1. Rh(acac)(ads) + H(ads) → Rh(ads) + Hacac(ads) on Rh(100), Hacac: acetylacetone (enol), acac: acetylacetonate: harmonic transition-state theory on r²SCAN+rVV10//rev-vdW-DF2 (remark: the same calculation in rev-vdW-DF2 missed its lab check on barriers) log10 of the forward reaction rate per site in s⁻¹ at unit coverages and 200 °C -0.6, log10 of the forward reaction rate per site in s⁻¹ at unit coverages and 300 °C 1.8, log10 of the forward reaction rate per site in s⁻¹ at unit coverages and 400 °C 3.5, log₁₀(k_−1/s⁻¹), reverse step, per site with θ = 1 for each reacting adsorbate, T = 300 °C 5.1